Calculated properties

* ZnNa2Se2 (Ibam, orthorhombic): r2SCAN net magnetic moment μ 0.0 Bohr magnetons per atom